Computed values

r2SCANh run on Mg2PdH4 (#121) finished: formation energy = -0.3 eV/atom
r²SCAN run on Fe2Os(CN)6 (#162), spin-unpolarized finished: formation energy = 0.4 eV/atom
r²SCAN run on ThCoP (#194), spin-unpolarized finished: formation energy = -1.1 eV/atom
HSEsol run on Li2HgCl4 (I-42m) finished: formation energy = -1.4 eV/atom
r2SCAN+rVV10 run on magnesium thioindate (MgIn2S4) (#164) finished: formation energy = -1.0 eV/atom
r²SCAN run on Li3Ag2F10 (#35) finished: formation energy = -1.9 eV/atom
PBE run on CsGaSe3 (P21/c) finished: formation energy = -0.8 eV/atom
PBE run on orthorhombic Ti3Sn finished: formation energy = -0.3 eV/atom
r²SCAN run on Mn2FeCrO6 (R3) finished: formation energy = -2.0 eV/atom
PBE run on ScCo2In (#225) finished: formation energy = -0.2 eV/atom
r²SCAN run on Fe3Co8Be2Si3 (#221) finished: formation energy = -0.4 eV/atom
r2SCAN+rVV10 run on Cs4SrCl6 (#167) finished: formation energy = -2.5 eV/atom
r²SCAN run on WOsB3 (#186) finished: formation energy = -0.3 eV/atom
r²SCAN run on UW2B6 (R-3m) finished: formation energy = -0.5 eV/atom
r2SCAN+rVV10 run on Cr2GaN MAX phase finished: formation energy = -0.5 eV/atom
r²SCAN run on KLiV2O6 (#15) finished: formation energy = -2.5 eV/atom